Simulation summary

AgSn (P63/mmc) / PBEsol+D3(BJ) (remark: doubtful: it includes the strain energy of another functional's geometry) / E − E(CsCl-type): -69.41 meV per atom